First-principles data

* SnZn3Se2Te2 in Pm, no. 6: rev-vdW-DF2 density 6.277 g/cm³, mean distance to the nearest neighbour 2.694 Å, lattice constant a 4.144 Å, lattice constant b 4.101 Å, lattice constant c 11.34 Å, β of the conventional cell 90.67 °